First-principles data

According to ωB97M-V/C-PCM//B3LYP-D4, the aqueous cleavage of the Al-O bond of AlCl2(H2O)-OAl(OH)2(H2O) (a cluster model of Al2O3) by H3PO4 (3 further explicit waters, etchant at 1 mol/L, a path on which the metal first binds the new group) (remark: this method missed its lab check; the change with temperature is unreliable; the metal has fewer neighbors than in many solids, so may react far more easily than its film; the metal may hold too few waters; ωB97M-V's barriers on metals are below measured ones; forms with a further bridge, which can be much lower, were left out) has a common logarithm of the transition-state theory (TST) rate per bond per second in 1 molar etchant at 80 °C of 5.7 and a common logarithm of the transition-state theory (TST) rate per bond per second in 1 molar etchant at 160 °C of 6.9.
At the r²SCAN+rVV10 level, the reaction Zn-O + NH3 → Zn-NH2 + H-O of one molecule with one Zn-O bond in non-crystalline ZnSnO3 (at one 2.1 Å bond picked as typical, with the attacked Zn bonded to 6 O, and the leaving O to 3 Zn and 1 Sn at angles of 89°, 107° and 148° to the bond) (remark: a learned potential made the glass) shows a calculated E_g(Γ) before the molecule arrives of 1.22 eV, a calculated zone-centre energy gap of the cell before the neighbouring molecule reacts of 0.90 eV, a calculated E_g (Γ point, TS) of 0.71 eV and a calculated product-state energy gap of the cell at the Gamma point of 0.54 eV.
At the DD-r²SCAN level, Sb at the Y position (Sb_Y) in cubic yttrium(III) oxide (on the Y site with 6 O neighbours at a mean 2.28 Å, net spin 1 μB at charge +1 and 0 μB at charge 0) (remark: one charge is never the lowest (negative U); the host also self-traps holes; such values missed their lab check) shows a vertical emission energy for radiative hole capture at charge state 0 of 1.91 eV and a vertical photoionisation energy for hole release from charge state +1 of 4.91 eV.
According to r2SCAN meta-GGA, Co interstitial migration in sinoite (disilicon dinitride oxide) (path: the lowest for long-range travel along one line, charge +1) (remark: a rival form or path lies close; the supercell may bias an open shell's anisotropy; a doubtful electronic state; not checked against measurements) has a migration energy E_m at ΔV/V_0 = -1.5% (hydrostatic) of 0.405 eV, a migration energy E_m at ΔV/V_0 = +1.5% (hydrostatic) of 0.232 eV, a hopping barrier for (001) biaxial strain of +2% of 0.144 eV, a migration energy at -1% strain under uniaxial stress along [100] of 0.314 eV and a migration energy at +1% strain under uniaxial stress along [100] of 0.291 eV.
At the collision-limit rate theory on ωB97M-V//ωB97X-D3(BJ) level, the gas-phase ligand exchange Ti(N(CH3)2)2Cl2 + BH3 → TiH(N(CH3)2)2Cl + BH2Cl (remark: not checked against measurements; no saddle was found, and the real rate may be far lower) shows a log10 of an upper bound on the fraction of collisions that lead to reaction at 100 °C in the high-pressure limit of -11.6, a log10 of an upper bound on the fraction of collisions that lead to reaction at 200 °C in the high-pressure limit of -9.0, a log10 of an upper bound on the fraction of collisions that lead to reaction at 300 °C in the high-pressure limit of -7.3 and a log10 of an upper bound on the fraction of collisions that lead to reaction at 400 °C in the high-pressure limit of -6.1.
According to r²SCAN+rVV10, P21/c-phase HfO2 with 6.25% of cation sites Y, 3.12% of cation sites Ce and 1.56% of O sites vacant to compensate charge (stress-free, one quasi-random Hf29Y2CeO63 cell) has a mean Z* of Y of 3.93 e, a mean Z* of Hf of 5.12 e, a mean Z* of Ce of 5.36 e and a mean Z* of O of -2.57 e.
According to r²SCAN+rVV10, one NO molecule in SiO2 glass with six Si atoms per OH group (represented by Si36O75H6) (at one cell's lowest site, centred 3.14 Å from the nearest atom of the undisturbed glass, closest contact N to H 2.10 Å) (remark: not checked against measurements; the glass is a bond-switching model; the search can miss sites where the gas takes an electron or reacts) has a solution energy (relative to the free gas, negative if bound) of -0.38 eV and a ZPE correction to E_sol of 0.03 eV.
At the HSE06-D3//r²SCAN+rVV10 level, O2/NiO(100), clean surface (coverage 0.73 per nm², intact) (remark: not checked against measurements; no Hubbard U) shows an electronic adsorption energy ΔE_ads, exothermic negative of -0.01 eV.